[linear response in PBEsol] KHg2-type Al2Sr: electron-phonon coupling constant λ = 0.18
[linear response in PBEsol] BiNiTe in P2_13: electron-phonon coupling constant λ = 0.30
[linear response in PBEsol] RaAuH2 in P4/mbm: electron-phonon coupling constant λ = 0.77
[linear response in r²SCAN] AlB4Li in P6/mmm: electron-phonon coupling constant λ = 0.63